Computed values

Calculations on As1 Ge1 Ni1 O6 [No. 163] with r2SCAN+U yield a closest As–O contact distance of 1.83 angstrom, a closest Ge–O contact distance of 1.88 angstrom and a closest Ni–O contact distance of 2.06 angstrom.